Simulation summary

We ran r2SCAN+U+rVV10 on tetragonal Br₄CrFr₂ (#139) and found that its average volume per atom is 36.8 Å^3/atom.
When orthorhombic Au₃La₃Y₂ (#71) is calculated with r²SCAN, the La 5d electron count per atom (filled states) is 2.2, the barycentre of the filled part of the La 5d band referenced to the Fermi energy is -2.07 eV, the La 4f electron count per atom (filled states) is 0.2, the barycentre of the filled part of the La 4f band referenced to the Fermi energy is -1.84 eV, the Y 4d electron count per atom (filled states) is 2.1 and the barycentre of the filled part of the Y 4d band referenced to the Fermi energy is -1.14 eV.
We ran r2SCAN+rVV10 on rhombohedral As₂Po₄Sn (#166) and found that its As–Po nearest-neighbor distance is 2.94 Å and its Sn–Po nearest-neighbor distance is 3.18 Å.
We ran r²SCAN on monoclinic Au₂Ga₄La₃ (#12) and found that its Bader volume averaged over La sites is 22.5 Å3, its Bader volume averaged over Au sites is 28.6 Å3 and its Bader volume averaged over Ga sites is 21.7 Å3.
We ran r²SCAN on trigonal K₂O₇Tl₄ (#162) and found that its m* of holes parallel to the (001) plane is 2.8 m_0 and its m*_h,∥c is 3.5 m_0.
When tetragonal I₂La₂MgN₂ (#139) is calculated with r2SCAN+rVV10 shifted to the HSE06 gap, the zero-frequency electronic refractive index is 2.40, the optical dielectric constant is 5.77, the real refractive index (589 nm) is 2.57, the static electronic birefringence is 0.049, the Δn at 589 nm is 0.049 and the lowest photon energy with direct absorption coefficient α_dir ≥ 1 μm⁻¹ is 2.25 eV.
We ran r²SCAN on tetragonal CuEu₂N₂ (#139) and found that its magnetic moment at the Eu site is 6.35 μ_B, its magnetic moment at the Cu site is -0.07 μ_B and its magnetic moment at the N site is -0.19 μ_B.
We ran r²SCAN on tetragonal BNb₄Ni (#124) and found that its ρλ product along the least favorable axis is 27.6 ×10⁻¹⁶ Ω m².
We ran r2SCAN+rVV10 on (O2)Bi2F7 (C2/m) and found that its Bi 6s electron count per atom (filled states) is 1.7, its barycentre of the filled part of the Bi 6s band referenced to the Fermi energy is -7.58 eV, its Bi 6p electron count per atom (filled states) is 0.9, its barycentre of the filled part of the Bi 6p band referenced to the Fermi energy is -4.59 eV, its O 2p electron count per atom (filled states) is 3.6 and its barycentre of the filled part of the O 2p band referenced to the Fermi energy is -5.17 eV.
When rhombohedral GeMgO₁₂S₃ (#161) is calculated with r²SCAN, the Bader volume averaged over Mg sites is 4.7 Å3, the Bader volume averaged over Ge sites is 5.9 Å3, the Bader volume averaged over S sites is 3.4 Å3 and the Bader volume averaged over O sites is 15.3 Å3.
We ran r²SCAN on orthorhombic CaO₆SrZr₂ (#65) and found that its formation energy from the elements is -3.54 eV per atom.
When monoclinic Mg₂O₉V₄ (#15) is calculated with r2SCAN+U, the saturation magnetisation μ_0M_s is 0.47 T and the DOS spin polarization at E_F is 100 %.
When alpha-Cl₃NY₂ is calculated with HSE, the calculated minimum direct band gap is 4.85 eV and the calculated electronic band gap E_g with SOC included is 4.85 eV.
When C13H15BrF4N2 (Cc) is calculated with r2SCAN+rVV10 shifted to the HSE06 gap, the zero-frequency electronic refractive index is 1.70, the optical dielectric constant is 2.88, the real refractive index (589 nm) is 1.73, the static electronic birefringence is 0.120, the Δn at 589 nm is 0.134 and the V_d is 32.
We ran r2SCAN+rVV10 on triclinic C₅H₉NO₅Rh (#2) and found that its Bader volume averaged over N sites is 11.2 Å3, its Bader volume averaged over H sites is 6.1 Å3, its Bader volume averaged over Rh sites is 13.4 Å3, its Bader volume averaged over C sites is 7.5 Å3 and its Bader volume averaged over O sites is 15.2 Å3.
When tetragonal CoCr₂Mn (#99) is calculated with r²SCAN, the color coordinate L* is 78, the CIE a* is 2, the CIELAB b* is -1 and the CIELAB chroma C* is 2.
When Rb3PuF7 (Cm) is calculated with r2SCAN+U, the opposite-spin valence band edge below the VBM is 1.33 eV and the energy of the other spin channel's band edge above the conduction band minimum is 1.02 eV.
When tetragonal AgAu₂BaSi (#123) is calculated with r²SCAN, the color coordinate L* is 71, the CIE a* is -1, the CIELAB b* is 2 and the CIELAB chroma C* is 2.
When trigonal CdK₃Np₂O₉ (#164) is calculated with r²SCAN, the formation energy from the elements is -2.46 eV per atom.
We ran r²SCAN on orthorhombic CuIn₄La (#63) and found that its real relative permittivity (n² − k²) at 633 nm is -12 and its Im(ε) at 633 nm is 23.
We ran r²SCAN on Pd8GeBi2 (Immm) and found that its absorption cross section per particle volume (C_abs/V) for a small sphere immersed in water, 400 to 700 nm is 21 μm²/μm³ and its absorption cross section per particle volume (C_abs/V) for a small sphere immersed in water, 700 to 1350 nm is 5.4 μm²/μm³.
When InSb2Se (P21/m) is calculated with HSE, the calculated electronic band gap E_g with SOC included is 0.00 eV.
We ran r²SCAN on Tl2MnHf2S6 (C2/m) and found that its formation energy from the elements is -1.34 eV per atom.
We ran r2SCAN+rVV10 on Sb-121 Mossbauer data on rhombohedral Al₂Sb₂Sr (#166) and found that its δ(Sb) relative to InSb is 1.42 mm/s, its Sb Mössbauer quadrupole coupling constant e²qQ is 4.41 mm/s, its Sb-site V_zz is -10.1 ×10²¹ V/m² and its η_Q(Sb) is 0.00.
When monoclinic Nb₄Ta₃W₄ (#12) is calculated with r²SCAN, the Ta 5d partial density of states at the Fermi level per eV per Ta atom is 0.91, the Nb 4d partial density of states at the Fermi level per eV per Nb atom is 0.87 and the W 5d partial density of states at the Fermi level per eV per W atom is 0.58.
When YScIr2 (Cmmm) is calculated with r²SCAN, the Bader volume averaged over Y sites is 12.8 Å3, the Bader volume averaged over Sc sites is 10.1 Å3 and the Bader volume averaged over Ir sites is 25.1 Å3.
When Na2SmYTe4 (P2/m) is calculated with HSE (remark: 4f levels left out), the calculated minimum direct band gap is 1.76 eV, the calculated electronic band gap E_g with SOC included is 1.46 eV and the calculated smallest direct gap including spin–orbit coupling (SOC) is 1.46 eV.
We ran r²SCAN on orthorhombic AgBaIn₂Sn (#44) and found that its Ag–In nearest-neighbor distance is 2.87 Å, its In–Sn nearest-neighbor distance is 2.88 Å, its nearest-neighbour spacing d(In–In) is 2.89 Å and its Ba–Sn nearest-neighbor distance is 3.70 Å.
When cubic Cd₂H₆Ru (#225) is calculated with r2SCAN shifted to the HSE06 gap, the lowest photon energy with direct absorption coefficient α_dir ≥ 10 μm⁻¹ is 4.41 eV, the direct absorption coefficient at 589 nm is 0.00 per μm and the limiting efficiency of a 0.5-micrometre-thick solar cell based on the direct absorption spectrum is 0.0 %.
We ran r²SCAN on orthorhombic C₂GdRu (#63) and found that its bulk modulus B_0 is 176 GPa.
We ran r²SCAN on RuRh5B4 (C2/m) and found that its average interband ε₂ between 800 and 2500 nm is 39.
When monoclinic LaS₆Y₅ (#12) is calculated with r²SCAN, the Bader volume averaged over La sites is 21.8 Å3, the Bader volume averaged over Y sites is 15.5 Å3 and the Bader volume averaged over S sites is 27.1 Å3.